{"formula": "amorphous InGaZnO4 (cooled at 270 K/ps)", "case": "O atom (bonded to 3 In and 1 Ga at 1.95 to 2.29 Å), defect-free, quenched sample 3", "xc": "HSE06 on r2SCAN geometries", "remark": "such values missed their lab check; a learned potential made the glass", "quadrupole coupling C_Q of ¹⁷O [MHz]": -2.57}